First-principles data

## bare (-111) surface of monoclinic HfO2, surface Hf atom (bonded to 7 O; 1.4 Å below the surface's top heavy atom; one of 3 alike)
PBEsol ΔSCF on r²SCAN+rVV10 geometries results
remark: its lab check passed, but had no case like this; its calibration, in a metal, may not carry over; less sure for a transition metal in a compound
core-level Hf 4f7/2 binding energy (from the vacuum level, calibrated to one measured line): 21.02 eV